Ni2CoAl3 (No. 156) | HSE06 | mean density of states in a window of roughly ±0.2 eV centred on E_F 0.296 states/eV per atom | spin polarisation near the Fermi level -9.53 % | largest atomic spin magnetic moment 2.001 Bohr magnetons
La2PBr2 (No. 164) | SG4 | mean density of states in a window of roughly ±0.2 eV centred on E_F 0.354 states/eV per atom
RuAg6Pd2 (No. 71), on the lattice of RuPd2Pt6 | PBEsol (remark: doubtful) | mean density of states in a window of roughly ±0.2 eV centred on E_F 0.784 states/eV per atom | largest atomic spin magnetic moment 1.220 Bohr magnetons
Ta4Mo2C3 (No. 156), on the lattice of Ta4Cr2C3 | r2SCAN+rVV10 (remark: doubtful: the average over energy may be far from the value at the Fermi level itself, and can even change the other way) | mean density of states in a window of roughly ±0.2 eV centred on E_F 0.300 states/eV per atom
NbRh2Al5 (Cm) | HSE06 | mean density of states in a window of roughly ±0.2 eV centred on E_F 0.235 states/eV per atom
LaRuAuGa2 (No. 129) | r2SCAN+rVV10 | mean density of states in a window of roughly ±0.2 eV centred on E_F 0.694 states/eV per atom
Mo5Al2C3 (No. 166) | r2SCAN | mean density of states in a window of roughly ±0.2 eV centred on E_F 0.645 states/eV per atom
CoNi5 (C2/m) | r2SCAN-L | mean density of states in a window of roughly ±0.2 eV centred on E_F 1.137 states/eV per atom | spin polarisation near the Fermi level -73.68 % | largest atomic spin magnetic moment 1.758 Bohr magnetons
LuPt5 (P6/mmm) | r2SCAN | mean density of states in a window of roughly ±0.2 eV centred on E_F 0.720 states/eV per atom
TaWCo3Ni3 (No. 38) | PBEsol+SOC | mean density of states in a window of roughly ±0.2 eV centred on E_F 0.535 states/eV per atom
Pd6NiAl2 (No. 69) | r2SCAN | mean density of states in a window of roughly ±0.2 eV centred on E_F 0.565 states/eV per atom
PdCo3GeSi3 (No. 146) | rSCAN | mean density of states in a window of roughly ±0.2 eV centred on E_F 0.424 states/eV per atom
Zr2CoNiSi2 (No. 166) | PBEsol | mean density of states in a window of roughly ±0.2 eV centred on E_F 0.769 states/eV per atom | Hill shear modulus 43.46 GPa | Young's modulus (Voigt–Reuss–Hill average) 118.6 GPa | single-crystal elastic constant C11 201.0 GPa | single-crystal elastic constant C12 125.8 GPa | single-crystal elastic constant C13 122.4 GPa
MoCu3Co2 (No. 187), on the lattice of MoRu3Co2 | r2SCAN | mean density of states in a window of roughly ±0.2 eV centred on E_F 0.642 states/eV per atom | spin polarisation near the Fermi level -35.82 % | largest atomic spin magnetic moment 2.064 Bohr magnetons
WTa2S4Se2 (No. 156) | LDA | mean density of states in a window of roughly ±0.2 eV centred on E_F 0.581 states/eV per atom
Eu2Pd2Ag (No. 15) | r2SCAN | mean density of states in a window of roughly ±0.2 eV centred on E_F 1.558 states/eV per atom | spin polarisation near the Fermi level 83.69 % | Hill shear modulus 22.21 GPa | Young's modulus (Voigt–Reuss–Hill average) 59.70 GPa | largest atomic spin magnetic moment 6.874 Bohr magnetons | ν_VRH 0.344
TaMn2P2 (No. 139), on the lattice of ZrMn2P2 | LDA (VWN) | mean density of states in a window of roughly ±0.2 eV centred on E_F 0.982 states/eV per atom
K3MoS4 (No. 217) | vdW-DF-cx | mean density of states in a window of roughly ±0.2 eV centred on E_F 0.603 states/eV per atom | spin polarisation near the Fermi level 49.13 % | largest atomic spin magnetic moment 0.477 Bohr magnetons
TiSi (titanium monosilicide) (No. 123) | PBEsol | mean density of states in a window of roughly ±0.2 eV centred on E_F 0.545 states/eV per atom
In4GaAs3Sb2 (No. 44), +2.25% biaxial strain in the (010) plane, other dimensions held | PBEsol | mean density of states in a window of roughly ±0.2 eV centred on E_F 0.560 states/eV per atom | elastic strain energy 10.68 meV per atom | half-trace of the in-plane stress tensor (compression negative) 3.201 GPa
BaPd2Sb2 (I4/mmm), +3.6% uniaxial strain along [100] | HSE06 | mean density of states in a window of roughly ±0.2 eV centred on E_F 0.359 states/eV per atom
Co2PtNi3 (No. 156), -1.2% biaxial strain in the (0001) plane | PBEsol | mean density of states in a window of roughly ±0.2 eV centred on E_F 1.204 states/eV per atom | spin polarisation near the Fermi level -72.04 % | largest atomic spin magnetic moment 1.753 Bohr magnetons | M_orb for the most magnetic atomic species 0.078 Bohr magnetons | elastic strain energy 5.586 meV per atom | half-trace of the in-plane stress tensor (compression negative) -6.451 GPa
W3Nb3Pt2 (Pmm2) | r2SCAN | mean density of states in a window of roughly ±0.2 eV centred on E_F 1.116 states/eV per atom | Hill shear modulus 103.3 GPa | Young's modulus (Voigt–Reuss–Hill average) 273.9 GPa | ν_VRH 0.325 | longitudinal sound speed in the polycrystalline material 5.087 km s⁻¹ | transverse acoustic velocity v_T in polycrystalline form 2.588 km s⁻¹
Ir2NbGe2 (I4/mmm) | HSE06 | mean density of states in a window of roughly ±0.2 eV centred on E_F 0.298 states/eV per atom
CaNiSn (No. 129), +2% uniaxial strain along [001] | r2SCAN | mean density of states in a window of roughly ±0.2 eV centred on E_F 0.705 states/eV per atom | elastic strain energy 1.923 meV per atom | stress along the uniaxial loading direction (positive for tension) 1.456 GPa
Ca2Fe2Ge2C (No. 12) | r2SCAN | mean density of states in a window of roughly ±0.2 eV centred on E_F 0.432 states/eV per atom
CaIrGaSn (No. 36), at 2 GPa | optB88-vdW | mean density of states in a window of roughly ±0.2 eV centred on E_F 0.475 states/eV per atom
Au3Pd7 (C2/m) | r2SCAN | mean density of states in a window of roughly ±0.2 eV centred on E_F 1.161 states/eV per atom | Hill shear modulus 41.00 GPa | Young's modulus (Voigt–Reuss–Hill average) 114.1 GPa | ν_VRH 0.392 | longitudinal sound speed in the polycrystalline material 4.031 km s⁻¹ | transverse acoustic velocity v_T in polycrystalline form 1.702 km s⁻¹
CoPt2AgAl4 (Pmmm) | LDA | mean density of states in a window of roughly ±0.2 eV centred on E_F 0.471 states/eV per atom | spin polarisation near the Fermi level -11.61 % | largest atomic spin magnetic moment 0.368 Bohr magnetons
ordered Ge1.5Sn0.5C3 (No. 160) | rev-vdW-DF2 | mean density of states in a window of roughly ±0.2 eV centred on E_F 0.127 states/eV per atom
Hf2TaB6 (No. 191) | WC | mean density of states in a window of roughly ±0.2 eV centred on E_F 0.189 states/eV per atom
SrHgSn2 (No. 63) | PBEsol | mean density of states in a window of roughly ±0.2 eV centred on E_F 0.326 states/eV per atom